Calculated properties

r2SCAN run on AgAlTe2 (Pmn21, No. 31), (100) biaxial strain, ε = +0.8% finished: longest distance from Al to its first shell of neighbours = 2.740 Å, strain normal to the (100) plane = -0.732 %
HSE06 run on CdAlSiN3 (P21), +3% biaxial strain in the (100) plane finished: longest distance from Al to its first shell of neighbours = 1.954 Å, strain normal to the (100) plane = -1.875 %
r2SCAN run on TiSi2-type Al2Ru, (100) biaxial strain, ε = -0.5% finished: longest distance from Al to its first shell of neighbours = 2.723 Å, strain normal to the (100) plane = 0.251 %
r2SCAN run on Al4As3Sb (Pmm2, No. 25), (001) biaxial strain, ε = +0.5% finished: longest distance from Al to its first shell of neighbours = 2.645 Å, strain normal to the (001) plane = -0.478 %
PBEsol run on Al2GaN4Sc (Cm, No. 8), under uniaxial strain of -3% in the [001] direction finished: longest distance from Al to its first shell of neighbours = 1.946 Å, mean transverse strain = 0.970 %
r2SCAN run on Al2As3Ga (Imm2, No. 44) finished: longest distance from Al to its first shell of neighbours = 2.457 Å
r2SCAN run on Al2B3N5 (Imm2, No. 44) finished: longest distance from Al to its first shell of neighbours = 1.870 Å
r2SCAN run on AlAsGaIn2P3 (Cm, No. 8), (010) biaxial strain, ε = +1% finished: longest distance from Al to its first shell of neighbours = 2.474 Å, strain normal to the (010) plane = -0.600 %
r2SCAN run on Al4GaInPd4 (C2/m, No. 12), pressurized to 9 GPa finished: longest distance from Al to its first shell of neighbours = 3.076 Å, change in volume = -5.696 %
r2SCAN run on GaAl3P2As2 (Pmm2) finished: longest distance from Al to its first shell of neighbours = 2.442 Å
r2SCAN run on Al7GaN8 (Cmmm, No. 65) finished: longest distance from Al to its first shell of neighbours = 2.045 Å
r2SCAN run on AlHf2Rh6Sc3 (Immm, No. 71), (010) biaxial strain, ε = -1.2% finished: longest distance from Al to its first shell of neighbours = 2.772 Å, strain normal to the (010) plane = 2.266 %